First-principles data

free-standing (101) slab of tetragonal (P42/nmc) Hf0.5Zr0.5O2 with 6 cation layers, orientation indexed in a 3.6 × 3.6 × 5.2 Å cell, Hf/Zr plane-by-plane ordering, bare, In_Hf (2) with V_O (1) per 45 Å² cell, dopants in the middle of the film by LDA on r2SCAN+rVV10 geometries (remark: not checked against measurements; the doped film is only metastable; includes a rearrangement of a face) => incorporation energy per In dopant from C-type In2O3, with monoclinic HfO2 as by-product 0.664 eV per In, absolute change on doping in the vacuum-level difference between the two faces 0.30 eV